Simulation summary

| Compound | Symmetry | Theory | Remark | Formation energy [eV per atom] |
|---|---|---|---|---|
| Zr₄S₅Se₃ | Cm, #8 | revPBE | doubtful: it includes the strain energy of another functional's geometry | -1.5 |